Calculations on ordered Hg0.5Mg0.5Se0.5Te0.5 [P4/mmm, tetragonal] with LDA yield an elastic stiffness coefficient c13 of 39.73 GPa, an elastic stiffness coefficient c33 of 97.82 GPa, an elastic stiffness coefficient c44 of 22.46 GPa, a ν (Hill average) of 0.299, a longitudinal sound speed in the polycrystalline material of 3.748 km s⁻¹ and a polycrystalline transverse sound velocity of 2.006 km s⁻¹.

Calculations on Pb2SnTiO6 [P4/mmm, tetragonal] with r²SCAN (remark: doubtful: it includes the strain energy of another functional's geometry) yield a heat of formation of -2.06 eV atom⁻¹.

Calculations on In2FeF4 [I4/mmm] with PBEsol yield a V/N of 16.4 Å^3/atom.

Calculations on a 2D form of ReTe2 (lattice parameters set to WTe2 values) with PBE yield a WF of 3.69 eV.

Calculations on Ba3CdTa2O9 [P-3m1, trigonal] with PBE yield a heat of formation of -2.74 eV atom⁻¹.

Calculations on Nb2Se5 [I4/mmm] with PBE yield a V/N of 40.4 Å^3/atom.

Calculations on ZnZrO2Br2 [P4mm, tetragonal] with PBE+D3(BJ) yield a D_calc of 5.400 g/cc, a ⟨d_NN⟩ of 2.391 Å, an a of 3.625 Å, a unit cell dimension c of 8.154 Å and an avg. NN distance at the Zn site (4 neighbors) of 2.191 Å.

Calculations on PdSeS [P2_1/c, monoclinic] (ε_[001] = -0.5%, uniaxial) with r²SCAN+rVV10 yield an E_strain of 0.039 meV/atom and a stress along the uniaxial loading direction (positive for tension) of -0.124 GPa.